DFT results

the cubic W3Ni(111) surface (Pm-3m, no. 221) (d_slab = 11.2 Å) was studied in DFT-PBEsol, where its surface energy equals 3.10 J/m2.